formula & symmetry & system & functional & remark & result \\
\hline
PdAg$_3$ & P$\bar{6}$m2, No. 187 & (11$\bar{2}$0) facet, d$_{slab}$ = 4.2 Å & GGA-PBEsol & - & density of states within about 0.2 eV of the Fermi level 0.436 states/eV per atom \\
AgAl & R$\bar{3}$m, No. 166 & (11$\bar{2}$0) facet, d$_{slab}$ = 4.4 Å & GGA-PBE & - & density of states within about 0.2 eV of the Fermi level 0.675 states/eV per atom \\
Ru$_3$Co$_4$ & C2/m, No. 12 & (1 0 0) facet, d$_{slab}$ = 4.1 Å & r²SCAN & - & density of states within about 0.2 eV of the Fermi level 2.084 states/eV per atom \\
NaTl-type LiZn & Fd-3m & (111) surface, 3.5 Å film & LDA & - & density of states within about 0.2 eV of the Fermi level 0.279 states/eV per atom \\
Rh & - & thin (111)-oriented layer, approximately 11 Å thick & r²SCAN & - & density of states within about 0.2 eV of the Fermi level 1.458 states/eV per atom \\
Nb$_2$CN & P3m1, No. 156 & (11$\bar{2}$0) facet, d$_{slab}$ = 9.8 Å & GGA-PBE & - & density of states within about 0.2 eV of the Fermi level 0.564 states/eV per atom \\
PtPdSi$_2$ & Pmn2$_1$, No. 31 & (0 1 0) facet, d$_{slab}$ = 11.1 Å & r²SCAN & - & density of states within about 0.2 eV of the Fermi level 0.279 states/eV per atom \\
SrCu2Sb2 & P4/nmm & (100) surface, 4.5 Å film & GGA-PBEsol & - & density of states within about 0.2 eV of the Fermi level 0.405 states/eV per atom \\
FeCoNi & Imm2, No. 44 & (0 1 0) facet, d$_{slab}$ = 7.0 Å & GGA-PBEsol & - & density of states within about 0.2 eV of the Fermi level 1.185 states/eV per atom; spin polarisation near the Fermi level -69.33 %; largest spin moment on one atom 2.798 μB \\
CsK & P4/mmm, No. 123 & (1 0 1) facet, d$_{slab}$ = 11.7 Å & MS2 & - & density of states within about 0.2 eV of the Fermi level 0.938 states/eV per atom \\
1T-TaS$_2$ & P$\bar{3}$m1, No. 164 & two-dimensional (2D) nanosheet, 1L nanosheet & r²SCAN & - & density of states within about 0.2 eV of the Fermi level 0.470 states/eV per atom \\
BaSi & - & thin (100)-oriented layer, ~8 Å thick, outermost Ba replaced by Sr & GGA-PBEsol & - & density of states within about 0.2 eV of the Fermi level 0.758 states/eV per atom \\
In & R$\bar{3}$m, No. 166 & (10$\bar{1}$0) facet, d$_{slab}$ = 9.3 Å & WC & - & density of states within about 0.2 eV of the Fermi level 0.468 states/eV per atom \\
FeCoTe2(100) slab & Imm2 & film thickness 9.8 Å & RPBE & doubtful & density of states within about 0.2 eV of the Fermi level 0.848 states/eV per atom; spin polarisation near the Fermi level -13.30 %; largest spin moment on one atom 2.026 μB \\
In$_2$NSb & R3m, No. 160 & (11$\bar{2}$0) facet, d$_{slab}$ = 7.8 Å & GGA-PBE & - & density of states within about 0.2 eV of the Fermi level 0.149 states/eV per atom \\
L12-ordered Fe$_3$Pt & - & (1 1 1) facet, d$_{slab}$ = 8.5 Å & WC & - & density of states within about 0.2 eV of the Fermi level 1.287 states/eV per atom; spin polarisation near the Fermi level -53.40 %; largest spin moment on one atom 2.730 μB \\
Ti$_2$Cl$_3$Br$_3$ & R3, No. 146 & two-dimensional (2D) nanosheet, 2 ML & r²SCAN+rVV10 & doubtful: the run may have ended in a false, metastable or unconverged electronic or spin state & density of states within about 0.2 eV of the Fermi level 0.752 states/eV per atom; spin polarisation near the Fermi level 100 % \\
fluorite-type PtSn$_2$ & Fm$\bar{3}$m, No. 225 & - & GGA-PBE & - & density of states within about 0.2 eV of the Fermi level 0.343 states/eV per atom; mean Fermi velocity 8.877 10⁵ m/s \\
HfTaS2Te2 & P2/m & nanosheet, 1 monolayer & LDA & - & density of states within about 0.2 eV of the Fermi level 0.544 states/eV per atom \\
WMoSi$_4$ & P4/mmm, No. 123 & (1 1 0) facet, d$_{slab}$ = 4.5 Å & GGA-PBEsol & - & density of states within about 0.2 eV of the Fermi level 0.698 states/eV per atom \\
B$_2$CTe & P3m1, No. 156 & two-dimensional (2D) nanosheet, 2 ML & rev-vdW-DF2 & doubtful: differences from other cells or methods may come from unequal k-meshes, smearings or other settings & density of states within about 0.2 eV of the Fermi level 0.262 states/eV per atom \\
pyrite-type RuO$_2$ & - & (1 1 0) facet, d$_{slab}$ = 5.1 Å & r²SCAN & - & density of states within about 0.2 eV of the Fermi level 0.560 states/eV per atom \\
WReS$_4$ & Cm, No. 8 & two-dimensional (2D) nanosheet, 1L nanosheet & PBE+D3(BJ) & - & density of states within about 0.2 eV of the Fermi level 0.486 states/eV per atom \\
Ti$_2$AuCu & P4mm, No. 99 & (1 1 0) facet, d$_{slab}$ = 9.0 Å & r²SCAN & - & density of states within about 0.2 eV of the Fermi level 0.741 states/eV per atom \\